Q: What does MS-B86bl give for the (100) surface of CaPd2InGa [P4/nmm] (8.7 Å film)?
A: The density of electronic states g(E) within roughly 0.2 eV on either side of the Fermi level is 0.474 states/eV per atom.